Simulation summary

cubic perovskite CsHgF3 (Pm-3m), -1.2% biaxial strain in the (111) plane | DFT (r2SCAN) | electron band mass: 0.35 m_e